Within r2SCAN-L, tetragonal LaPdNiP2 (#119) is found to have an E_f of -1.0 eV per atom.

Within WC, cubic NaLaAuSb (#216) is found to have an E_f of -0.7 eV per atom.

Within r2SCAN+D3(BJ)-ATM, InGaAl3P5 (Imm2) is found to have an E_f of -0.6 eV per atom.

Within RPA@PBEsol, cubic ScNbRuFe (#216) (remark: doubtful: it includes the strain energy of another functional's geometry) is found to have an E_f of -0.3 eV per atom.

rhombohedral Ta5C2Ge2Sn (#160) was studied in PET-MAD-S 1.6 (machine-learned potential), where its E_f equals 0.2 eV per atom.

monoclinic Mg2PdPtH8 (#12) was studied in PET-MAD-S 1.6 (machine-learned potential), where its E_f equals -0.2 eV per atom.

rhombohedral Ba2LaBiO6 (#148) was studied in r²SCAN, where its E_f equals -2.6 eV per atom.

Within PBEsol+D3(BJ), Ba2AgCu (R3m) (remark: doubtful: it includes the strain energy of another functional's geometry) is found to have an E_f of 0.0 eV per atom.

triclinic Ba4Si2SeS7 (#1) was studied in HSE (remark: doubtful: it includes the strain energy of another functional's geometry), where its E_f equals -1.8 eV per atom.

Within MACE-MPA-0 (machine-learned potential), orthorhombic NbSi4C2Ge3 (#44) is found to have an E_f of 0.2 eV per atom.

Within optB86b-vdW, tetragonal Ba2Sr2Mg4Si3Ge (#107) (remark: doubtful: it includes the strain energy of another functional's geometry) is found to have an E_f of -0.5 eV per atom.

Within r2SCAN+rVV10, triclinic InFeBr6 (#2) is found to have an E_f of -1.0 eV per atom.